Lu2Ge2O7 (C2/m)
functional: HSE
average distance from the Lu site to its 6 nearest neighbors: 2.240 Å

LuBi$_{2}$O$_{4}$F (#12)
functional: r²SCAN
average distance from the Lu site to its 6 nearest neighbors: 2.249 Å